At the RPBE level, Bi adatom at a close-packed Cu(100) step shows an energy change on moving from the terrace to the foot of the step of -0.251 eV.
According to RPBE, the Nb monomer at an A step (square microfacet) on Co(0001) has an energy change on moving from the terrace to the foot of the step of -0.730 eV.